{"formula": "Sr2Pd3ZnGa4", "sg": "P-4m2", "xc": "PET-OMat-S (machine-learned potential)", "E_form [eV atom⁻¹]": -0.62}